Calculated properties

| crystal | symmetry | case | theory | result | experiment |
|---|---|---|---|---|---|
| TaNb2WO8 | Cmm2 | Sb_{Nb} (site 2 of 2), dopant: Sb, 25% | PBEsol | density of states within about 0.4 eV of the Fermi level 0.352 states/eV per atom | - |
| beta-SiC | - | Sb_{Si}, on 1 of 16 sublattice sites | HSE06 | theoretical widest gap near the Fermi level 2.095 eV; theoretical gap between filled and empty levels 0.000 eV | undoped SiC (3C, F-43m): band gap 2.36 eV (298 K) |
| Ni6PGaSn | P-6 | - | LDA | density of states within about 0.4 eV of the Fermi level 0.285 states/eV per atom; energy of mixing from Ni6PSn2 and Ni6PGa2 in the P-62m structure -2.396 meV/atom | - |
| BaPd2SbBi | Pmm2 | - | PBE | lattice constant a 4.869 Å; lattice constant b 4.878 Å; lattice constant c 10.97 Å | - |